First-principles data

Hf1 O6 Si2 (space group C2) | HSE06@PBE | theoretical E_gap 6.8 eV
1T-ferrous iodide, +1% uniaxial strain along [11-20] | rev-vdW-DF2 | magnetization M 0.0 Bohr magnetons per atom
As1 Br1 Co1 Hg1 (space group P3m1) | SevenNet-l3i5 (machine-learned potential) | lowest optical phonon frequency at Γ (imaginary shown as negative) 12.16 cm⁻¹
cubic perovskite CsCdF3 (space group Pm-3m) | RPBE+D3 | effective mass of electrons 0.42 mₑ